Calculated properties

intermetallic HfPd$_3$Al$_2$ (#164); N12; calculated band gap E$_g$: 0.0 eV
lithium silver carbide (LiAgC$_2$) (#187); r2SCAN; calculated band gap E$_g$: 1.5 eV